Computed values

Task: estimate the r2SCAN ΔSCF on r2SCAN+rVV10 geometries result for a surface Mo atom (bonded to 10 Mo, and to N of the adsorbate; 0.1 Å above the adsorbate-free surface's top heavy atom) beside intact adsorbed (3-aminopropyl)triethoxysilane on bare Mo(110) (coverage 0.65 per nm²) (remark: its lab check passed, but had no case like this).
Answer: Mo 3d5/2 BE (vs. E_F, one-point calibration to experiment) 227.77 eV, ΔBE(Mo 3d5/2) vs. the substrate peak -0.13 eV, initial-state contribution to the Mo 3d5/2 core-level shift relative to the substrate peak 0.02 eV and final-state contribution to the Mo 3d5/2 core-level shift relative to the substrate peak -0.15 eV

Q: What does PBEsol ΔSCF on r2SCAN geometries give for a Mo atom (bonded to 1 H at 1.78 Å and 10 Mo at 2.69 to 3.15 Å; bonded to the added H; in the electrode's outer plane) at H on O's site (1.8 Å into the monoclinic HfO2(010) from the electrode's outer plane) in a stack of monoclinic HfO2(010) between Mo(110) electrodes (remark: atoms' shifts narrowly missed their lab check; one small model of the interface; atoms move off their sites)?
A: The Fermi-level-referenced Mo 3d5/2 binding energy (calibrated with one measured line) is 228.00 eV, the Mo 3d binding energy shift with respect to the average peak position within the electrode without the defect is -0.18 eV, the Mo 3d core-level shift in the initial-state approximation, relative to the average for atoms inside the electrode in the absence of the defect is -0.13 eV and the final-state (FS) part of the molybdenum 3d photoemission shift from the average line inside the electrode before the defect is introduced is -0.05 eV.

Q: What does HSE06 ΔSCF on r2SCAN+rVV10 geometries give for a Mo atom (bonded to 2 O and 2 Cl, and to O of the surface) of intact adsorbed MoO2Cl2 on bare bixbyite In2O3(111) (coverage 0.56 per nm²) (remark: its lab check passed, but had no case like this; its calibration, in a metal, may not carry over; at best metastable, as a reacted form is lower; less sure, as electrons probably drifted into a level that the hole pulls down; functionals disagree widely; less sure for a transition metal in a compound)?
A: The Mo 3d5/2 core ionization energy (relative to the vacuum level of the surface with no adsorbate, calibrated using one experimental peak) is 238.50 eV.